MnCoPd2Ni8 in P-1 was studied in DFT-r2SCAN (remark: doubtful: it includes the strain energy of another functional's geometry), where its ΔE_mix vs. C2/m CoPdNi4 and C2/m MnPdNi4 equals -6.545 meV/atom.